According to r2SCAN ΔSCF on r2SCAN+rVV10 geometries, a surface Si atom (bonded to O and 2 Ge, and to 2 O of the adsorbate; 0.8 Å below the adsorbate-free surface's top heavy atom) beside intact adsorbed RuO4 on Si<sub>0.5</sub>Ge<sub>0.5</sub>(100) with OH and H coadsorbed at the Si and Ge sites, respectively, of every dimer, on alternate sides of the row (surface concentration Γ = 0.82 nm⁻²) (remark: its lab check passed, but had no case like this; one random arrangement of the alloy; at best metastable, as a reacted form is lower; a bond of the surface opens) has a Si 2p3/2 core-level binding energy (CLBE, from the surface's pre-adsorption vacuum level, aligned to one measured peak) of 105.44 eV, a XPS chemical shift of Si 2p3/2 from the substrate component of 1.81 eV, an initial-state Si 2p3/2 chemical shift referenced to the substrate signal of 1.08 eV and a core-hole screening contribution to the Si 2p3/2 BE shift relative to the substrate signal of 0.73 eV.
According to HSE06 ΔSCF on r2SCAN+rVV10 geometries, a surface Si atom (bonded to H and 2 Si, and to N of the adsorbate; 0.1 Å above the adsorbate-free surface's top heavy atom; one of 2 alike) beside reacted NO (inserted into a surface Si-Si bond) on H-terminated Si(100)-(2×1) (one H per dimer atom) (surface concentration Γ = 0.85 nm⁻²) (remark: its lab check passed, but had no case like this; other products may be lower) has a Si 2p3/2 core-level binding energy (CLBE, from the surface's pre-adsorption vacuum level, aligned to one measured peak) of 104.75 eV and a XPS chemical shift of Si 2p3/2 from the substrate component of 0.84 eV.
At the HSE06 ΔSCF on r2SCAN+rVV10 geometries level, a Si atom (in CH3Cl2Si; bonded to C and 2 Cl, and to O of the surface) of reacted SiMeCl3 (split into CH3Cl2Si (on Hf and O) and Cl (on Hf)) on hydroxylated (-111) surface of monoclinic HfO<sub>2</sub> with 2.3 terminal and 2.3 bridging OH groups per nm² (surface concentration Γ = 0.76 nm⁻²) (remark: its lab check passed, but had no case like this; other products may be lower) shows a Si 2p3/2 core-level binding energy (CLBE, from the surface's pre-adsorption vacuum level, aligned to one measured peak) of 107.60 eV.
At the r2SCAN ΔSCF on r2SCAN+rVV10 geometries level, a surface Si atom (bonded to 4 O, and to N of the adsorbate; 1.4 Å below the adsorbate-free surface's top heavy atom) beside intact adsorbed HNMe2 on amorphous SiO2 with 4.1 F per nm² (coverage 0.69 per nm²) (remark: its lab check passed, but had no case like this; one small patch, and a learned potential made the glass; the surface is metastable, as it has a lower form) shows a Si 2p3/2 core-level binding energy (CLBE, from the surface's pre-adsorption vacuum level, aligned to one measured peak) of 109.47 eV, a XPS chemical shift of Si 2p3/2 from the substrate component of -0.04 eV, an initial-state Si 2p3/2 chemical shift referenced to the substrate signal of 0.16 eV and a core-hole screening contribution to the Si 2p3/2 BE shift relative to the substrate signal of -0.20 eV.
According to r2SCAN ΔSCF on r2SCAN+rVV10 geometries, a Si atom (in a molecule with no bond to the surface; bonded to 4 O) of intact adsorbed Si(OEt)4 on β-Si3N4(0001) with 6.0 NH2 and 6.0 NH per nm² (coverage 0.67 per nm²) (remark: its lab check passed, but had no case like this) has a Si 2p3/2 core-level binding energy (CLBE, from the surface's pre-adsorption vacuum level, aligned to one measured peak) of 106.90 eV, a XPS chemical shift of Si 2p3/2 from the substrate component of 2.23 eV, an initial-state Si 2p3/2 chemical shift referenced to the substrate signal of 1.26 eV and a core-hole screening contribution to the Si 2p3/2 BE shift relative to the substrate signal of 0.97 eV.